DFT results

| Compound | Space group | System | Functional | Remark | Result | expt. |
|---|---|---|---|---|---|---|
| ordered Cd₀.₅Zn₀.₅F₂(010) surface | Cmmm | film thickness 14.0 Å | r²SCAN | - | electron affinity 5.1 eV | - |
| hafnium(IV) selenide | - | 2D form | optB86b-vdW | - | ionization energy 6.5 eV | - |
| Mo₆PtAl | Pm-3 | substitutional Si on the Al site, 1 out of 4 | PET-OMAD-S (machine-learned potential) | - | substitution energy -0.5 eV | - |
| YAl2N3 | Cmc21 | (110) surface, 10.0 Å film | HSE06@PBE | - | calculated smallest direct gap 3.074 eV | - |
| cobalt metal(001) surface | Fd-3m | film thickness 6.0 Å | EAM (force field) | - | surface energy 2.8 J/m2 | Co (Fm-3m): mean surface energy 1.95 J/m² (solid-vapour, near melting point) |
| lutetium nickel borocarbide(100) surface | I4/mmm | film thickness 3.5 Å | GGA-PBE | - | surface energy 2.1 J/m2 | - |
| trigonal strontium digermanide | - | substitutional Ca on the Sr site, 1 out of 9 | GGA-PBE | - | substitution energy 0.2 eV | - |
| zinc germanium dinitride | P3m1 | substitutional Sb on the Ge site, 1 out of 9 | PET-OMat-S (machine-learned potential) | - | substitution energy 2.1 eV | - |
| SnReS₄ | P-6m2 | substitutional Sb on the S site (next to 3 Re), 1 out of 16 | SevenNet-0 (machine-learned potential) | doubtful: it includes the strain energy of another functional's geometry | substitution energy 0.4 eV | - |
| In₅GaP₃As₃ | P31m | - | PET-OMat-S (machine-learned potential) | - | bulk modulus 54 GPa | - |
| La2OS2 | P21/c | - | GGA-PBEsol | - | density 5.432 g/cm³; mean distance to the nearest neighbour 2.576 Å; lattice constant a 8.584 Å; lattice constant b 7.252 Å; lattice constant c 7.098 Å; β of the conventional cell 97.91 ° | - |
| Zr4S4Te3Se | - | sheet | HSE | doubtful: the step to a band edge, which was taken from another method's bands, may not hold here | calculated band gap 0.0 eV | - |
| silicon dioxide | I4/mcm | substitutional B on the Si site, 1 out of 8 | RPBE+D3 | - | net spin moment of the cell 0.999 μB; largest spin moment on one atom 0.131 μB | - |
| TiNbN₂(11-20) surface | P-6m2 | film thickness 5.9 Å | GGA-PBE | - | surface energy 2.5 J/m2 | - |
| Al2GaP2As | P3m1 | (11-20) surface, 5.9 Å film | r²SCAN | - | mean distance to the nearest neighbour 2.353 Å; distance between the film's outermost nuclei 4.483 Å; shortest distance between two atoms 2.313 Å | - |
| ordered In₀.₅Ga₀.₅S | R3m | 2D form, 2 ML | r²SCAN+rVV10 | - | mean electron effective mass 0.22 m_e | - |
| Ga₂AlN₃ | P3m1 | substitutional C on the N site (next to 3 Al and 1 Ga), 1 out of 12 | vdW-DF-cx | doubtful: it includes the strain energy of another functional's geometry | substitution energy 4.8 eV | - |
| tolbachite (CuCl2) | C2/m | sheet, 2 layers | rSCAN | - | electron affinity 6.5 eV | - |
| ScYN₂ | P3m1 | substitutional Cd on the Sc site (site 2 of 3), 1 out of 9 | GGA-PBE | - | lattice constant a 3.356 Å; lattice constant c 16.32 Å; mean distance from the doped site to its 6 nearest neighbours 2.475 Å; change in volume per atom 1.128 % | - |
| WMo₂Si₆(010) surface | Immm | film thickness 7.8 Å | GGA-PBE | doubtful: it includes the strain energy of another functional's geometry | surface energy 2.4 J/m2 | - |
| SiGe | C2/m | - | MACE-MPA-0 (machine-learned potential) | - | volume 22 Å³/atom | - |
| WGeSi | I4mm | - | PET-OMat-S (machine-learned potential) | - | lowest optical phonon at the zone centre (negative if imaginary) 173.2 cm⁻¹ | - |
| GaSn(100) surface | I-4m2 | film thickness 13.9 Å | GGA-PBE | - | surface energy 0.3 J/m2 | - |
| Co₂Pd(11-20) surface | P-3m1 | film thickness 5.1 Å | GGA-PBEsol | - | work function 4.6 eV | - |